Calculated properties

NaLuFeO$_3$ (Cmcm, orthorhombic) | r²SCAN+U shifted to the HSE06 gap | calculated absorption threshold measured from the band-gap energy: 0.47 eV | optical absorption edge at 10 μm⁻¹ (direct transitions only): 3.56 eV | direct absorption coefficient at 589 nm: 0.00 per μm | ideal PCE at 0.5 μm absorber thickness (direct transitions only): 7.7 %
Ag$_3$ScSb$_3$Se$_8$ (R-3m, rhombohedral) | r2SCAN | volume-normalized absorption cross section of a small nanosphere in water (400–700 nm): 8.1 μm²/μm³ | volume-normalized absorption cross section of a small nanosphere in water (700–1350 nm): 2.6 μm²/μm³
VPd$_5$Pt$_4$ (C2/m, monoclinic) | r2SCAN | shortest V–Pd bond length: 2.67 Å | shortest Pd–Pt bond length: 2.68 Å | shortest Pt–Pt bond length: 2.71 Å | shortest Pd–Pd bond length: 2.74 Å
CaAuGe (Pnma, orthorhombic) | r2SCAN | worst-axis resistivity scaling figure of merit ρ$_0$ × λ: 96.7 ×10⁻¹⁶ Ω m²
CrUB4 (#55) | r2SCAN | U-6d N(E$_F$) per eV per U atom: 0.16 | U-5f N(E$_F$) per eV per U atom: 1.41 | Cr-3d N(E$_F$) per eV per Cr atom: 0.70 | B-2p N(E$_F$) per eV per B atom: 0.057
NaNi$_2$IO$_6$ (R3, rhombohedral) | HSE06 | maximum magnitude of the atomic-sphere moment μ(Ni): 1.72 Bohr magnetons
CuNiSe$_4$ (C2/m, monoclinic) | r2SCAN | mean atoms-in-molecules (AIM) basin volume for Cu: 11.9 Å3 | mean atoms-in-molecules (AIM) basin volume for Ni: 10.6 Å3 | mean atoms-in-molecules (AIM) basin volume for Se: 22.1 Å3
Nb$_2$V$_3$Ir (P6$_3$/mmc, hexagonal) | r2SCAN | incompressibility: 229 GPa